Calculated properties

According to r2SCANh, AgCdHgBSe₄ in I4̄ has an energy of mixing from AgHg2BSe4 and AgCd2BSe4 in the I-4 structure of -2.415 meV/atom.